DFT results

the reaction Ru(C2H4)F4* → RuF4* + C2H4* on Ru(0001)
functional: RPBE//rev-vdW-DF2
remark: this method puts whole depositions too far uphill
ΔE_rxn (species adsorbed separately): 0.11 eV

splitting of adsorbed MoI into molybdenum and iodine adatoms on the (110) face of molybdenum already covered with 14.3 silicon atoms per square nanometer, 1.12 nm² cell
functional: r²SCAN+rVV10//rev-vdW-DF2
remark: this method puts whole depositions too far uphill; the surface itself rearranges; an adsorbed state may be short-lived
ΔE_rxn (species adsorbed separately): 0.26 eV